- InAl4As4Sb [I-4m2], same cell size and shape as GaAl4As4Sb: PBEsol (remark: doubtful) static dielectric constant ε0 13
- BaBiAsO6 [P312]: LDA static dielectric constant ε0 12
- Mg2ZrS2O2 [Cm]: PBEsol static dielectric constant ε0 13
- MgSnBr6 [R-3], (0001) biaxial strain, ε∥ = +3%, ε⊥ = 0: r²SCAN+D3(BJ) static dielectric constant ε0 12